Simulation summary

Crystal & Symmetry & Method & Orbital-resolved DOS at EF for Sr 4d (eV⁻¹ per Sr atom) & Orbital-resolved DOS at EF for Rh 4d (eV⁻¹ per Rh atom) & Orbital-resolved DOS at EF for Sn 5s (eV⁻¹ per Sn atom) & Orbital-resolved DOS at EF for Sn 5p (eV⁻¹ per Sn atom) & Orbital-resolved DOS at EF for Bi 6s (eV⁻¹ per Bi atom) & Orbital-resolved DOS at EF for Bi 6p (eV⁻¹ per Bi atom) \\
\hline
tetragonal BiRh2SnSr & P4/nmm & DFT (r2SCAN) & 0.49 & 0.77 & 0.039 & 0.56 & 0.031 & 0.47 \\